DFT results

r2SCAN meta-GGA run on La4PdZn(101) slab [P4/mcc, tetragonal], film 9.3 angstroms in thickness finished: electron work function = 2.83 eV
DFT (PBEsol) run on Sr3Zn3Ga(010) slab [P-1, triclinic], film 11.1 angstroms in thickness finished: electron work function = 2.41 eV
HSE06 hybrid DFT run on Y2PtTe(11-20) slab [R3m, rhombohedral], film 10.3 angstroms in thickness finished: electron work function = 3.32 eV
DFT (PBEsol) run on Nb6WPd(100) slab [I4/mmm, tetragonal], film 11.4 angstroms in thickness finished: electron work function = 4.45 eV